First-principles data

When an I4/mmm titanium trialuminide (112) contact on P6<sub>3</sub>mc gallium nitride (11-20) is calculated with r²SCAN+rVV10 with HSE06 band edges (remark: this method failed a lab check: a barrier's change between two metals on one substrate), the electron barrier is 0.870 eV and the hole barrier is 2.33 eV.
We ran r²SCAN+rVV10 with HSE06 band edges on Fm-3m AgCl(100) on Aem2 Bi2TeO5(100) and found that its valence offset (film less substrate) is 0.536 eV and its conduction offset (film less substrate) is -0.192 eV.
We ran r²SCAN+rVV10 on P4<sub>2</sub>/mnm iridium oxide (100) on a P4<sub>2</sub>/nmc hafnium oxide (100) substrate and found that its shortest distance across is 1.92 Å and its interface dipole is 1.88 eV.
We ran DFT (r2SCAN) on the Zr<sub>2</sub>Te(21-31) surface in No. 189 and found that its surface energy is 1.02 J/m2.
When indium arsenide (110) covered by tungsten carbide is calculated with r²SCAN with HSE06 band edges (remark: this method failed a lab check: a barrier's change between two contacts on one III–V crystal; this method failed a lab check: a barrier's change between two nitrides or other such compounds on Si or Ge), the electron barrier is -0.632 eV and the hole barrier is 0.881 eV.
When Pm-3m iron rhodium (100) on a Fm-3m zirconium nitride (100) substrate is calculated with r²SCAN+rVV10, the work of separation is 3.01 J/m², the shortest distance across is 2.17 Å and the contact potential is 2.19 eV.
We ran r²SCAN+rVV10 on P-3m1 ZrSe2(0001) on Pnma MoO3(100) and found that its work of separation is 0.181 J/m², its shortest distance across is 3.05 Å and its interface dipole is -0.650 eV.
We ran r²SCAN+rVV10 on P63/mmc Ti(10-11) on P-4m2 InGaP2(100) [zincblende (110)] and found that its shortest distance across is 2.40 Å and its interface dipole is -0.567 eV.
We ran r²SCAN+rVV10 on Pnma dinickel germanide (001) on a Fm-3m magnesium oxide (100) substrate and found that its shortest distance across is 1.97 Å and its interface dipole is 1.79 eV.
When the In<sub>0.3125</sub>Ga<sub>0.6875</sub>As<sub>0.75</sub>Sb<sub>0.25</sub>/In<sub>0.125</sub>Al<sub>0.5</sub>Ga<sub>0.375</sub>As<sub>0.25</sub>Sb<sub>0.75</sub> heterojunction on a (001) InP substrate is calculated with HSE06 + spin-orbit coupling, the electron barrier from the first layer into the second is 0.813 eV, the hole barrier from the first layer into the second is -0.195 eV, the theoretical first layer's gap is 0.495 eV and the theoretical second layer's gap is 1.11 eV.
When a P4/nmm lead chlorofluoride (001)/P4/nmm calcium hydride iodide (001) stack is calculated with r²SCAN+rVV10 with HSE06 band edges, the valence offset (film less substrate) is -1.14 eV and the conduction offset (film less substrate) is -0.764 eV.
We ran r²SCAN+rVV10 on Fm-3m cobalt disilicide (110) on a Pmc2<sub>1</sub> AlGaN<sub>2</sub> (100) [wurtzite (11-20)] substrate and found that its shortest distance across is 1.80 Å and its interface dipole is 1.13 eV.
We ran DFT (r2SCAN) on the Pt<sub>4</sub>InSn(0 1 0) surface in No. 26 and found that its surface energy is 1.22 J/m2.
We ran r²SCAN+rVV10 with HSE06 band edges on P4/nmm WO3(001) on I-4 ZnGa2S4(100) and found that its valence offset (film less substrate) is -0.897 eV and its conduction offset (film less substrate) is -2.80 eV.
When P-3m1 titanium diselenide (0001) on an I4/mcm titanium diantimonide (112) substrate is calculated with r²SCAN+rVV10, the work of separation is 0.566 J/m², the shortest distance across is 2.66 Å and the contact potential is 1.03 eV.
We ran r²SCAN+rVV10 with HSE06 band edges on 1L-SnS<sub>2</sub>/iridium oxide (110) (remark: this method failed a lab check: a barrier's change between two contacts, against spectra) and found that its electron barrier is 0.927 eV and its hole barrier is 1.54 eV.
We ran DFT (r2SCAN) on the Cu host with Bi solute at T = 550 K and found that its free energy of segregation to grain boundaries is -1.05 eV, its segregation energy at the deepest site is -1.52 eV and its volume added per dissolved atom is 16.3 Å³.
When Fm-3m KF(100) on F-43m AlP(110) is calculated with r²SCAN+rVV10 with HSE06 band edges, the valence offset (film less substrate) is -4.80 eV and the conduction offset (film less substrate) is 1.34 eV.
We ran r²SCAN+rVV10 with HSE06 band edges on 1L-WSSe (S side down)/Td-WTe<sub>2</sub> (remark: this method failed a lab check: a barrier's change between two contacts, against spectra) and found that its electron barrier is 0.570 eV and its hole barrier is 1.36 eV.
When the indium arsenide/aluminum antimonide heterojunction on a (001) GaSb substrate is calculated with HSE06 + spin-orbit coupling, the electron barrier from the first layer into the second is 1.39 eV, the hole barrier from the first layer into the second is -0.195 eV, the theoretical first layer's gap is 0.263 eV and the theoretical second layer's gap is 1.46 eV. Measurements on the interface of AlSb with InAs find a conduction band offset of 1.35 eV (AlSb's edge is the higher, InAs Gamma minimum to AlSb X minima) and a valence band offset of 0.18 eV (AlSb's edge is the higher, (001) face).
We ran r²SCAN+rVV10 on P6/mmm LaCu<sub>2</sub> (10-10) on a P4<sub>2</sub>/mnm magnesium antimonate (101) substrate and found that its shortest distance across is 1.95 Å and its interface dipole is -2.08 eV.
We ran r²SCAN+rVV10 on I4<sub>1</sub>/a calcium tungstate (101) on an I-42d zinc cyanamide (110) substrate and found that its work of separation is 0.904 J/m², its shortest distance across is 1.98 Å and its interface dipole is -1.33 eV.
When Fm-3m MgO(100) on P63/mmc MoTe2(0001), fit 2 is calculated with r²SCAN+rVV10, the work of separation is 0.422 J/m², the shortest distance across is 3.22 Å and the interface dipole is -0.121 eV.
When P2<sub>1</sub>/m vanadium pentoxide (001) on an I4<sub>1</sub>/amd lutetium orthovanadate (100) substrate is calculated with r²SCAN+rVV10, the work of separation is 0.503 J/m², the shortest distance across is 2.45 Å and the interface dipole is -0.576 eV.